Simulation summary

Calculations on Ba2CN2ICl (Cm) with r2SCAN+rVV10 yield an electron effective mass m* of 0.51 mₑ.

Calculations on C7H3ClN4 (P21/c) with r2SCAN+rVV10 yield an electron effective mass m* of 3.60 mₑ.

With r²SCAN, we obtain for InRa2SbO6 (Fm-3m) an electron effective mass m* of 0.18 mₑ.

With r²SCAN, we obtain for NbBaF6 (R-3m) an electron effective mass m* of 30.00 mₑ.

With r2SCAN+rVV10, we obtain for PtCsO2 (Cmcm) an electron effective mass m* of 13.00 mₑ.

Calculations on TaRb3Te2S2 (Fmm2) with r2SCAN+rVV10 yield an electron effective mass m* of 1.10 mₑ.

With r2SCAN+rVV10, we obtain for Hg3GeTe2F6 (C2/m) an electron effective mass m* of 0.44 mₑ.

With r2SCAN+rVV10, we obtain for C12H17NO4 (C2/c) an electron effective mass m* of 9.30 mₑ.

Calculations on P3TeO9 (Cc) with r²SCAN yield an electron effective mass m* of 22.00 mₑ.

With r2SCAN+rVV10, we obtain for C2H9N4NaO3S (P-1) an electron effective mass m* of 10.00 mₑ.

Calculations on Rh2TeSCl2 (Cm) with r2SCAN+rVV10 yield an electron effective mass m* of 0.64 mₑ.

With r²SCAN, we obtain for Ca3PbC4O12 (R32) an electron effective mass m* of 6.50 mₑ.

With r2SCAN+U, we obtain for NiLi3NaTeO6 (C2) an electron effective mass m* of 0.59 mₑ.

Calculations on MoGaO3 (C2/c) with r2SCAN+U yield an electron effective mass m* of 0.44 mₑ.

With r²SCAN, we obtain for ZnNa2B2O5 (C2/c) an electron effective mass m* of 0.53 mₑ.

Calculations on TiYO3F (C2/m) with r²SCAN yield an electron effective mass m* of 5.30 mₑ.